Formula & Theory & Remark & Breaking Sc-C bond distance at the TS [angstrom] & Rigid-slab imaginary frequency at the first-order saddle point, given as a positive number [cm^-1] & q_Bader(ads) at the TS [e] & E_ZPE(TS) − E_ZPE(IS) [eV] \\
\hline
dissociation of Sc(CH₃CH(CH₂)CH₃)Cl₂* into ScCl₂* and CH₃CH(CH₂)CH₃* on Al/Sc-terminated Al₃Sc(111) & rev-vdW-DF2 & an earlier saddle may be higher & 3.00 & 36 & -0.74 & -0.01 \\